Calculated properties

DFT (PBEsol) run on Nb (niobium) (space group Fd3̄m, No. 227) finished: Poisson's ratio νH in the Hill approximation = 0.375, longitudinal sound speed in the polycrystalline material = 5.426 km s⁻¹, polycrystalline transverse sound velocity = 2.427 km s⁻¹, ΘD (elastic) = 309.8 K; vs experimental value: Nb (Im-3m): Poisson's ratio 0.38 (annealed), transverse speed of sound 2.1 km/s (polycrystal, 293 K); Nb (bcc, Im-3m): longitudinal speed of sound 4900 m/s, Debye temperature 276 K
DFT (PBEsol) run on Sr₂ZrTaO₆ (space group Fm3̄m, No. 225) finished: Poisson's ratio νH in the Hill approximation = 0.301, longitudinal sound speed in the polycrystalline material = 6.582 km s⁻¹, polycrystalline transverse sound velocity = 3.509 km s⁻¹, ΘD (elastic) = 490.0 K
vdW-DF run on HfFe₂Ge (space group Fm3̄m, No. 225) finished: Poisson's ratio νH in the Hill approximation = 0.271, longitudinal sound speed in the polycrystalline material = 5.902 km s⁻¹, polycrystalline transverse sound velocity = 3.308 km s⁻¹, ΘD (elastic) = 455.2 K
HSE06 hybrid DFT run on Nb₆NiAu (space group Pm3̄, No. 200) finished: Poisson's ratio νH in the Hill approximation = 0.313, longitudinal sound speed in the polycrystalline material = 5.533 km s⁻¹, polycrystalline transverse sound velocity = 2.885 km s⁻¹, ΘD (elastic) = 374.6 K
r2SCAN meta-GGA run on elpasolite Cs₂KGaF₆ finished: Poisson's ratio νH in the Hill approximation = 0.274, longitudinal sound speed in the polycrystalline material = 3.851 km s⁻¹, polycrystalline transverse sound velocity = 2.149 km s⁻¹, ΘD (elastic) = 271.4 K
r2SCAN meta-GGA run on Pd₆Mg₂B (space group Fm3̄m, No. 225) finished: Poisson's ratio νH in the Hill approximation = 0.340, longitudinal sound speed in the polycrystalline material = 5.061 km s⁻¹, polycrystalline transverse sound velocity = 2.494 km s⁻¹, ΘD (elastic) = 341.5 K
rev-vdW-DF2 run on AlGeS3 (space group P-31m), on the lattice of InGeS3 finished: Poisson's ratio νH in the Hill approximation = 0.195
CAM-B3LYP run on CaLa2O4 (space group Fd-3m), on the lattice of CaY2O4 finished: Poisson's ratio νH in the Hill approximation = 0.450, longitudinal sound speed in the polycrystalline material = 6.113 km s⁻¹, polycrystalline transverse sound velocity = 1.836 km s⁻¹, ΘD (elastic) = 247.9 K
PET-MAD-S 1.6 (machine-learned potential) run on AgPd₂Zn (space group Fm3̄m, No. 225), starting from the I4/mmm structure finished: Poisson's ratio νH in the Hill approximation = 0.409
DFT (PBEsol) run on YGG (yttrium gallium garnet) finished: Poisson's ratio νH in the Hill approximation = 0.286, longitudinal sound speed in the polycrystalline material = 6.957 km s⁻¹, polycrystalline transverse sound velocity = 3.806 km s⁻¹, ΘD (elastic) = 559.5 K; vs experimental value: Poisson's ratio 0.28 (garnet, single crystal, average from measured elastic constants, Brillouin scattering), Debye temperature 584.5 K (garnet)
r2SCAN meta-GGA run on Sc₆Ga₂N (space group Fm3̄m, No. 225) finished: Poisson's ratio νH in the Hill approximation = 0.231, longitudinal sound speed in the polycrystalline material = 6.189 km s⁻¹, polycrystalline transverse sound velocity = 3.662 km s⁻¹, ΘD (elastic) = 454.4 K
DFT (PBEsol) run on ZnNi₃S₄ (space group P4̄3m, No. 215) finished: Poisson's ratio νH in the Hill approximation = 0.299, longitudinal sound speed in the polycrystalline material = 4.175 km s⁻¹, polycrystalline transverse sound velocity = 2.236 km s⁻¹, ΘD (elastic) = 296.5 K
DFT (PBEsol) run on HfVF6 (space group Fm-3m) finished: Poisson's ratio νH in the Hill approximation = 0.320
DFT-LDA run on KTaO3 (space group Pm-3m) finished: Poisson's ratio νH in the Hill approximation = 0.242, longitudinal sound speed in the polycrystalline material = 7.442 km s⁻¹, polycrystalline transverse sound velocity = 4.339 km s⁻¹, ΘD (elastic) = 622.1 K; vs experimental value: Poisson's ratio 0.27, Debye temperature 594 K (cubic perovskite, from elastic constants)
DFT (PBEsol) run on W₇Ni (space group Im3̄m, No. 229) finished: Poisson's ratio νH in the Hill approximation = 0.313, longitudinal sound speed in the polycrystalline material = 5.115 km s⁻¹, polycrystalline transverse sound velocity = 2.670 km s⁻¹, ΘD (elastic) = 359.4 K
r2SCAN meta-GGA run on TiRuRhB (space group F4̄3m, No. 216) finished: Poisson's ratio νH in the Hill approximation = 0.336, longitudinal sound speed in the polycrystalline material = 6.630 km s⁻¹, polycrystalline transverse sound velocity = 3.295 km s⁻¹, ΘD (elastic) = 479.3 K
r2SCAN meta-GGA run on Be2Ge (space group Fm-3m) finished: Poisson's ratio νH in the Hill approximation = 0.227, longitudinal sound speed in the polycrystalline material = 6.851 km s⁻¹, polycrystalline transverse sound velocity = 4.073 km s⁻¹, ΘD (elastic) = 573.4 K
r2SCAN meta-GGA run on TiTaMoCo (space group Imm2, No. 44) finished: Poisson's ratio νH in the Hill approximation = 0.344, longitudinal sound speed in the polycrystalline material = 5.106 km s⁻¹, polycrystalline transverse sound velocity = 2.491 km s⁻¹, ΘD (elastic) = 335.5 K
AM05 run on KH (potassium hydride) (space group Fm3̄m, No. 225) finished: Poisson's ratio νH in the Hill approximation = 0.191, longitudinal sound speed in the polycrystalline material = 4.314 km s⁻¹, polycrystalline transverse sound velocity = 2.665 km s⁻¹, ΘD (elastic) = 307.2 K
vdW-DF-cx run on MgTiIrAl (space group F4̄3m, No. 216) finished: Poisson's ratio νH in the Hill approximation = 0.287, longitudinal sound speed in the polycrystalline material = 5.729 km s⁻¹, polycrystalline transverse sound velocity = 3.133 km s⁻¹, ΘD (elastic) = 421.4 K
HSE06 hybrid DFT run on CoMn (space group P4/mmm) (remark: doubtful) finished: Poisson's ratio νH in the Hill approximation = 0.215, longitudinal sound speed in the polycrystalline material = 5.102 km s⁻¹, polycrystalline transverse sound velocity = 3.075 km s⁻¹, ΘD (elastic) = 419.1 K
DFT (PBEsol) run on KHgH₃ (space group Pm3̄m, No. 221) finished: Poisson's ratio νH in the Hill approximation = 0.305, longitudinal sound speed in the polycrystalline material = 3.535 km s⁻¹, polycrystalline transverse sound velocity = 1.874 km s⁻¹, ΘD (elastic) = 263.8 K
r2SCAN meta-GGA run on KHgCl₃ (space group Pm3̄m, No. 221) finished: Poisson's ratio νH in the Hill approximation = 0.357, longitudinal sound speed in the polycrystalline material = 3.511 km s⁻¹, polycrystalline transverse sound velocity = 1.654 km s⁻¹, ΘD (elastic) = 179.9 K
DFT (PBEsol) run on Ba2CaSeO6 (space group Fm-3m) finished: Poisson's ratio νH in the Hill approximation = 0.255, longitudinal sound speed in the polycrystalline material = 6.047 km s⁻¹, polycrystalline transverse sound velocity = 3.468 km s⁻¹, ΘD (elastic) = 480.3 K